{"compound": "Ni5Pt4Au", "space_group": "P4/mmm", "method": "r2SCAN", "Ni–Pt nearest-neighbor distance [angstrom]": 2.60, "Ni–Au nearest-neighbor distance [angstrom]": 2.70}
{"compound": "BiCr2WO8", "space_group": "Cmmm", "method": "r²SCAN+U", "W–O nearest-neighbor distance [angstrom]": 1.92, "Cr–O nearest-neighbor distance [angstrom]": 1.98, "Bi–O nearest-neighbor distance [angstrom]": 2.13}
{"compound": "Co2SbTe2", "space_group": "P63/mmc", "method": "r²SCAN+rVV10", "Co–Te nearest-neighbor distance [angstrom]": 2.54, "Co–Sb nearest-neighbor distance [angstrom]": 2.55}
{"compound": "Zr6RhSn2", "space_group": "P-62m", "method": "r2SCAN", "Zr–Rh nearest-neighbor distance [angstrom]": 2.67, "Zr–Sn nearest-neighbor distance [angstrom]": 3.02}
{"compound": "K2NaMoF6", "space_group": "Fm-3m", "method": "r²SCAN+U", "Mo–F nearest-neighbor distance [angstrom]": 2.05, "Na–F nearest-neighbor distance [angstrom]": 2.20, "K–F nearest-neighbor distance [angstrom]": 3.01}
{"compound": "La3Rh2Zn", "space_group": "P4/mmm", "method": "r2SCAN", "La–Rh nearest-neighbor distance [angstrom]": 3.07, "La–Zn nearest-neighbor distance [angstrom]": 3.25}
{"compound": "MnGeO", "space_group": "Cm", "method": "r2SCAN", "Mn–O nearest-neighbor distance [angstrom]": 1.90, "Ge–O nearest-neighbor distance [angstrom]": 1.93, "shortest Ge–Ge bond length [angstrom]": 2.62}
{"compound": "C6H12CuN6O10", "space_group": "P-1", "method": "r²SCAN+U+rVV10", "N–H nearest-neighbor distance [angstrom]": 1.01, "C–H nearest-neighbor distance [angstrom]": 1.09, "O–N nearest-neighbor distance [angstrom]": 1.23, "C–O nearest-neighbor distance [angstrom]": 1.26, "Cu–O nearest-neighbor distance [angstrom]": 1.93}
{"compound": "TiNbSnN", "space_group": "P-6m2", "method": "r2SCAN", "Ti–N nearest-neighbor distance [angstrom]": 2.08, "Nb–N nearest-neighbor distance [angstrom]": 2.21, "Ti–Sn nearest-neighbor distance [angstrom]": 2.95, "Nb–Sn nearest-neighbor distance [angstrom]": 2.96}
{"compound": "K2AuVS4", "space_group": "Fddd", "method": "r²SCAN+rVV10", "V–S nearest-neighbor distance [angstrom]": 2.18, "Au–S nearest-neighbor distance [angstrom]": 2.45, "K–S nearest-neighbor distance [angstrom]": 3.21}
{"compound": "InVSe2", "space_group": "P-6m2", "method": "r2SCAN", "V–Se nearest-neighbor distance [angstrom]": 2.49, "In–Se nearest-neighbor distance [angstrom]": 3.03}
{"compound": "Tl2Mo9S11", "space_group": "R-3", "method": "r2SCAN", "Mo–S nearest-neighbor distance [angstrom]": 2.39, "Tl–S nearest-neighbor distance [angstrom]": 2.94}
{"compound": "MnRuRhGe", "space_group": "F-43m", "method": "r2SCAN", "Mn–Rh nearest-neighbor distance [angstrom]": 2.60, "Mn–Ru nearest-neighbor distance [angstrom]": 2.60, "Ru–Ge nearest-neighbor distance [angstrom]": 2.60}
{"compound": "Ag3NpCl8", "space_group": "R-3m", "method": "r²SCAN+rVV10", "Ag–Cl nearest-neighbor distance [angstrom]": 2.53, "Np–Cl nearest-neighbor distance [angstrom]": 2.61}
{"compound": "ScTiMo2C3", "space_group": "Cm", "method": "r2SCAN", "Mo–C nearest-neighbor distance [angstrom]": 2.05, "Ti–C nearest-neighbor distance [angstrom]": 2.09, "Sc–C nearest-neighbor distance [angstrom]": 2.19}
{"compound": "La3Ga2", "space_group": "P4/mbm", "method": "r2SCAN", "shortest Ga–Ga bond length [angstrom]": 2.58, "La–Ga nearest-neighbor distance [angstrom]": 3.20}
{"compound": "RbCmPo2", "space_group": "R-3m", "method": "r²SCAN+rVV10", "nearest-neighbour distance d(Cm–Po) [angstrom]": 3.23, "Rb–Po nearest-neighbor distance [angstrom]": 3.69}
{"compound": "Cs3CaHg2Cl9", "space_group": "P-3m1", "method": "r²SCAN+rVV10", "Hg–Cl nearest-neighbor distance [angstrom]": 2.64, "Ca–Cl nearest-neighbor distance [angstrom]": 2.68, "Cs–Cl nearest-neighbor distance [angstrom]": 3.73}
{"compound": "LaMnGa6", "space_group": "P4/mmm", "method": "r2SCAN", "shortest Ga–Ga bond length [angstrom]": 2.44, "Mn–Ga nearest-neighbor distance [angstrom]": 2.58, "La–Ga nearest-neighbor distance [angstrom]": 3.26}
{"compound": "NaAg2PuCl6", "space_group": "R-3", "method": "r²SCAN+rVV10", "Ag–Cl nearest-neighbor distance [angstrom]": 2.65, "Pu–Cl nearest-neighbor distance [angstrom]": 2.72, "Na–Cl nearest-neighbor distance [angstrom]": 2.75}
{"compound": "Co7O2(AsO6)(AsO4)", "space_group": "Imma", "method": "r²SCAN+U", "As–O nearest-neighbor distance [angstrom]": 1.70, "Co–O nearest-neighbor distance [angstrom]": 1.96}
{"compound": "HfZr8", "space_group": "P6/mmm", "method": "r2SCAN", "shortest Zr–Zr bond length [angstrom]": 2.89, "shortest Hf–Hf bond length [angstrom]": 3.15}
{"compound": "alpha-FeC2O4·2H2O", "method": "r²SCAN+U+rVV10", "H–O nearest-neighbor distance [angstrom]": 0.98, "C–O nearest-neighbor distance [angstrom]": 1.25, "Fe–O nearest-neighbor distance [angstrom]": 2.10}
{"compound": "Gd3Co2Ge4", "space_group": "C2/m", "method": "r2SCAN", "Co–Ge nearest-neighbor distance [angstrom]": 2.35, "Gd–Co nearest-neighbor distance [angstrom]": 2.92, "Gd–Ge nearest-neighbor distance [angstrom]": 2.99}
{"compound": "Ti2MnRh2CuGa2", "space_group": "P-4m2", "method": "r2SCAN", "Ti–Mn nearest-neighbor distance [angstrom]": 2.56, "Ti–Rh nearest-neighbor distance [angstrom]": 2.56, "Mn–Ga nearest-neighbor distance [angstrom]": 2.59, "Rh–Ga nearest-neighbor distance [angstrom]": 2.59, "Cu–Ga nearest-neighbor distance [angstrom]": 2.61}
{"compound": "Na3Cd2SbO6", "space_group": "C2/m", "method": "r2SCAN", "Sb–O nearest-neighbor distance [angstrom]": 2.01, "Cd–O nearest-neighbor distance [angstrom]": 2.31, "Na–O nearest-neighbor distance [angstrom]": 2.35}
{"compound": "CsRuOsO6", "space_group": "Imma", "method": "r2SCAN", "Os–O nearest-neighbor distance [angstrom]": 1.87, "Ru–O nearest-neighbor distance [angstrom]": 1.89, "Cs–O nearest-neighbor distance [angstrom]": 3.14}
{"compound": "Ti2CoIr2AgAl2", "space_group": "P-4m2", "method": "r2SCAN", "Ti–Co nearest-neighbor distance [angstrom]": 2.61, "Ti–Ir nearest-neighbor distance [angstrom]": 2.61, "Co–Al nearest-neighbor distance [angstrom]": 2.62, "Ir–Al nearest-neighbor distance [angstrom]": 2.62, "Ag–Al nearest-neighbor distance [angstrom]": 2.69}
{"compound": "Y2WMnSi2C", "space_group": "Cm", "method": "r2SCAN", "Mn–C nearest-neighbor distance [angstrom]": 1.91, "W–C nearest-neighbor distance [angstrom]": 1.97, "Mn–Si nearest-neighbor distance [angstrom]": 2.45, "W–Si nearest-neighbor distance [angstrom]": 2.50, "Y–C nearest-neighbor distance [angstrom]": 2.59}
{"compound": "C8H10FN3O5", "space_group": "P21", "method": "r²SCAN+rVV10", "H–O nearest-neighbor distance [angstrom]": 0.97, "H–N nearest-neighbor distance [angstrom]": 1.03, "C–H nearest-neighbor distance [angstrom]": 1.08, "C–O nearest-neighbor distance [angstrom]": 1.22, "C–N nearest-neighbor distance [angstrom]": 1.28, "shortest N–N bond length [angstrom]": 1.34}
{"compound": "Nb3FeRu2", "space_group": "Cmmm", "method": "r2SCAN", "Nb–Fe nearest-neighbor distance [angstrom]": 2.68, "Nb–Ru nearest-neighbor distance [angstrom]": 2.70}
{"compound": "Sr3Ce3NpN8", "space_group": "R-3m", "method": "r2SCAN", "Np–N nearest-neighbor distance [angstrom]": 2.17, "Ce–N nearest-neighbor distance [angstrom]": 2.41, "Sr–N nearest-neighbor distance [angstrom]": 2.71}